DFT results

Compound  Symmetry  Case  Theory  Remark  Highest phonon wavenumber at q = 0 (without LO–TO splitting) [cm-1]
Ta-Nb-Co-Al compound TaNbCo6Al4  I4/mmm  (001)-plane biaxial strain: -0.75%  PBEsol  without LO-TO splitting  414
Zn4SeS2Te  Cm  +3.6% strain along the [100] axis, no transverse cell relaxation  Stillinger-Weber (force field)  without LO-TO splitting  417